Calculated properties

Calculations on the (110) surface of Sr2SnSe4 (Ama2) with r2SCAN+rVV10 yield a surface energy γ of 0.4 J m⁻².
With RPBE, we obtain for a (111)-oriented NiGdC$_2$ surface (Amm2, #38) (remark: on the GdNi side of (111), next to Gd) a RPBE activation energy for H$_2$ dissociation from the gas phase of 0.01 eV and a DFT-RPBE transition state energy for dissociative chemisorption of H$_2$ of 0.01 eV.
Calculations on CuPdSr (Pnma, #62) with r2SCAN meta-GGA yield a shear modulus G of 25 GPa and an E of 66 GPa.
With HSE06 hybrid DFT, we obtain for CsSbSe$_2$ (P2$_1$/c, #14) a computed band gap of 1.9 eV.